trigonal ordered Cd0.25Hg0.375Zn0.375S in P3m1 by vdW-DF-cx (remark: doubtful: it includes the strain energy of another functional's geometry) → E_form -0.53 eV atom⁻¹
tetragonal Ti3ZnIn2 in P4/mmm by SevenNet-l3i5 (machine-learned potential) → volume 18.0 Å³/atom
monoclinic ordered SrMgSi0.75Ge0.25 in Pm by LDA → mixing enthalpy with respect to Pnma SrMgSi and Pnma SrMgGe -0.006 meV per atom
rhombohedral ordered In0.6Al0.4P0.8Sb0.2 in R3m, (0001) biaxial strain, ε = +3% by r²SCAN (remark: doubtful: the gap is so narrow that the bands may be crossed or inverted) → theoretical smallest valence-to-conduction band gap at the same k-point 0.093 eV